formula; system; theory; remark; oxygen-17 quadrupolar coupling C_Q [MHz]
amorphous InGaZnO4 of low density (5.24 g/cm³); O atom (bonded to 1 In, 2 Ga and 1 Zn at 1.85 to 2.39 Å), defect-free, quenched sample 2; LAK on r2SCAN geometries; "such values missed their lab check; a learned potential made the glass; the sign means little, as η is near 1"; 4.09